DFT results

LaScO3 (lanthanum scandium oxide) [P-6m2], (11-20) surface plane, 8.9 Å slab
functional: PBEsol
surface energy σ: 1.71 J/m2